Simulation summary

HSE06 at r2SCAN's lattice predicts that a nearest-neighbor O_C–C_Si pair in 3C-silicon carbide (3C polytype, charge +1, C3v symmetry) has a mean C–C distance (defect C to 3 neighbours) of 1.565 Å and a ⟨d(O–Si)⟩ over 3 Si neighbors of the defect O of 1.837 Å.